Computed values

| crystal | system | method | remark | vertical level above valence band of Al0.25Ga0.75N (charge +2 to +1) [eV] | relaxation energy after the vertical transition (charge +2 to +1) [eV] | vertical level above valence band of Al0.25Ga0.75N (charge +1 to +2) [eV] | relaxation energy after the vertical transition (charge +1 to +2) [eV] | mass-weighted displacement ΔQ between the charge states (+2/+1) [amu^½ Å] |
|---|---|---|---|---|---|---|---|---|
| an Al vacancy near the interface of SiO2 on the polar faces of Al0.25Ga0.75N | 1.4 Å into the Al0.25Ga0.75N from interface 2, the N face, (000-1), of Al0.25Ga0.75N against SiO2, at a site bonded to 4 N | HSE06 | one site in one model; the defect moves or rebonds away from this site; includes a wider rearrangement of the stack; not converged with the cell's size; this method missed its lab check; includes rebonding | 2.77 | 1.52 | 0.23 | 1.02 | 28.1 |